Formula	Symmetry	Functional	Mean atoms-in-molecules (AIM) basin volume for Au [Å³]	Mean atoms-in-molecules (AIM) basin volume for Hg [Å³]	Mean atoms-in-molecules (AIM) basin volume for P [Å³]
Au4HgP10	R3m	r²SCAN	22.6	21.6	17.9